Simulation summary

With TASK, we obtain for a (110) slab of Ta4Rh (thickness ≈ 10 Å, indexed as {310} in the underlying cubic cell, Nb substituted for the outermost Ta) a work function of 3.22 eV. With r2SCAN, we obtain for the (010) surface of Lu2Pt (Pnma) (6.9 Å film) a work function of 3.41 eV.